{"compound": "disilicon dinitride oxide", "space_group": "Cmc2_1, No. 36", "system": "vacancy–F complex (V_N–F_O), charge +1, spin 1/2, about C1 symmetry, nucleus: N with 3 Si at 1.70 to 1.71 Å, 1.7 Å from the atom with the most spin", "method": "DD-PBE0 on HSE06 geometries", "remark": "this charge is never the stable one", "isotropic ¹⁴N hyperfine coupling a [MHz]": 18.5, "axial ¹⁴N hyperfine coupling b (A∥ = a + 2b) [MHz]": 2.22, "quadrupole coupling eQVzz/h of ¹⁴N [MHz]": -2.28, "net spin on the atom (in its Voronoi cell) [electrons]": 0.044}
{"compound": "β-silicon nitride", "system": "H–C complex (H_i–C_Si), charge 0, spin 1/2, about Cs symmetry, nucleus: N with 1 C at 1.47 Å and 2 Si at 1.77 to 1.80 Å, 1.47 Å from the atom with the most spin, mean of 2 alike", "method": "HSE06", "remark": "this charge is never the stable one", "isotropic ¹⁴N hyperfine coupling a [MHz]": 7.06, "axial ¹⁴N hyperfine coupling b (A∥ = a + 2b) [MHz]": 3.18, "net spin on the atom (in its Voronoi cell) [electrons]": 0.061, "net s spin on the atom (in its PAW sphere) [electrons]": 0.002, "net p spin on the atom (in its PAW sphere) [electrons]": 0.022}